DFT results

According to MGGAC, the (11-20) surface of LiSbO3 in R-3c (10.4 Å film) has an ionization energy of 7.99 eV.
At the HISS level, an ultrathin sheet of ordered BiSbS$_{1.5}$Se$_{1.5}$ in Pmc2$_1$ (1L) shows a calculated band gap of 1.71 eV.
According to HISS, Sc$_6$S$_5$(110) surface in C2/m (5.2 Å thick layer) has a density of states within about 0.2 eV of the Fermi level of 0.457 states/eV per atom.
At the DFT-PBEsol level, BaCo$_2$Ge$_2$(100) surface in I4/mmm (4.0 Å thick layer) shows a mean distance to the nearest neighbour of 2.415 Å, a distance between the film's outermost nuclei of 3.346 Å and a shortest distance between two atoms of 2.244 Å.
According to DFT-r2SCAN, RuIrO$_4$ in I4$_1$md has a density of states within about 0.4 eV of the Fermi level of 0.457 states/eV per atom.
At the DFT-HSE06 level, Mn$_2$SnF$_6$ in P$\bar{3}$1m shows a calculated band gap of 4.06 eV.
At the DFT-PBEsol level, Se replacing Br ($\mathrm{Se_{Br}}$) (site 4 of 5) in Y$_6$NiBr$_{10}$ in P$\bar{1}$ (1-in-20 replacement) (remark: doubtful) shows a net spin moment of the cell of 0.497 μB and a largest spin moment on one atom of 0.025 μB.
At the DFT-PBEsol level, the (110) surface of Y2ScZn in P4mm (9.7 Å film) shows a density of states within about 0.2 eV of the Fermi level of 1.480 states/eV per atom.
According to DFT-r2SCAN, a neutral Pt vacancy ($\mathrm{V_{Pt}}$) in Rh$_2$Pt in P$\bar{3}$m1 (27-site supercell) has a mean outward shift of the defect site's first shell of neighbours of -0.062 Å and a largest shift of a host atom of 0.084 Å.
According to DFT-PBEsol, Y$_5$Ag in P4/mmm has a lowest optical phonon at the zone centre (negative if imaginary) of 59.22 cm⁻¹.
At the DFT-PBEsol level, Ti$_2$Mo$_3$Si$_3$ in Ibam (remark: without LO-TO splitting) shows a top optical phonon of 475 cm-1.
According to DFT-PBEsol, Ca$_2$NbN$_3$(001) surface in C2/c (5.3 Å thick layer) has an electron affinity of 1.69 eV.
At the HSE06+D3 level, a sheet of HgPtCl6 in C2/m (1 layer) shows a calculated band gap of 2.48 eV.
According to rev-vdW-DF2, an ultrathin sheet of ZnPS$_3$ in R$\bar{3}$ (4 ML) has an electron affinity of 4.15 eV.
At the r2SCAN+SOC level, Ge replacing In ($\mathrm{Ge_{In}}$) in BaAuZnIn in R3m (1-in-8 replacement) (remark: doubtful: it includes the strain energy of another functional's geometry) shows a substitution energy of 0.28 eV.
According to N12, ordered InAs$_{0.125}$P$_{0.25}$Sb$_{0.625}$ in Cm has a volume of 31.3 Å³/atom.
According to BEEF-vdW, ZrRuNiIn(110) surface in F$\bar{4}$3m (4.5 Å thick layer) (remark: doubtful: it includes the strain energy of another functional's geometry) has a surface energy of 1.43 J/m2.
According to DFT-r2SCAN, Nb3Te in Pm-3n has a density of states within about 0.4 eV of the Fermi level of 0.480 states/eV per atom.
According to MVS, a thin (0001)-oriented layer of Pt$_2$AuSn$_4$ (slab thickness of about 9 Å, indexed in the ordered cell, Sn atoms nearest the surface replaced with Al) (remark: doubtful) has a density of states within about 0.2 eV of the Fermi level of 0.481 states/eV per atom.
At the DFT (LDA) level, Sb replacing Se ($\mathrm{Sb_{Se}}$) (site 2 of 2) in ordered Mg$_{0.5}$Cd$_{0.5}$Se$_{0.75}$Te$_{0.25}$ in C2 (1-in-12 replacement) (remark: doubtful) shows a net spin moment of the cell of 0.311 μB and a largest spin moment on one atom of 0.070 μB.
According to DFT-HSE06, ScPdCu(100) surface in Cmcm (6.4 Å thick layer) (remark: doubtful: it includes the strain energy of another functional's geometry) has a surface energy of 1.41 J/m2.
According to DFT-r2SCAN, a neutral N interstitial ($\mathrm{N_{i}}$) in TaMo$_4$N$_5$ in Amm2 (50 atoms per supercell, pure elements as reference) has a defect formation energy of 4.23 eV.
According to DFT-r2SCAN, La2RuFeSi4 in Amm2 has a lowest optical phonon at the zone centre (negative if imaginary) of 104.5 cm⁻¹.
According to r2SCAN+rVV10, MgY$_3$Ir$_2$ in P4/mmm has an energy of formation of -0.64 eV/atom.
According to HSE06+D3, an ultrathin sheet of CdHgAsBr in Pmma (2 ML) has a mean distance to the nearest neighbour of 2.591 Å, a height between the outermost atoms of 19.31 Å and a mean spacing of the layers of 9.790 Å.
At the HSE06+D3(BJ) level, an ultrathin sheet of Hf$_3$S$_2$SeTe$_3$ in R3 (1L) (remark: doubtful: this k-mesh is coarse for a metal) shows an ionization energy of 5.05 eV.
At the EAM (force field) level, WCu$_4$Al$_3$ in P4/mmm (remark: doubtful: it relaxed to a cell whose proportions differ from the given one's by over 8%) shows a bulk modulus of 109 GPa.
According to HISS, Si replacing In ($\mathrm{Si_{In}}$) (next to 2 Ga and 10 In) in In$_6$Ga in C2/m (1-in-24 replacement) (remark: doubtful) has a density of states within about 0.4 eV of the Fermi level of 0.363 states/eV per atom.
According to rev-vdW-DF2, Sr$_2$OPo(001) surface in P4/nmm (9.5 Å thick layer) (remark: doubtful: it includes the strain energy of another functional's geometry) has a surface energy of 0.34 J/m2.
According to vdW-DF2, RuCo$_4$Ni(110) surface in Amm2 (6.4 Å thick layer) (remark: doubtful: it includes the strain energy of another functional's geometry) has a surface energy of 1.99 J/m2.
According to r2SCAN+SOC, Sb substituting for S (next to 1 Nb and 2 Ta) in TaNb2WS8 in Pmm2 (1 in 16) (remark: doubtful: it includes the strain energy of another functional's geometry) has a substitution energy of 2.52 eV.
At the r2SCAN+SOC level, ordered Zr$_{0.5}$Ti$_{1.5}$Ge(100) surface in I4mm (3.7 Å thick layer) (remark: doubtful: it includes the strain energy of another functional's geometry) shows a surface energy of 2.06 J/m2.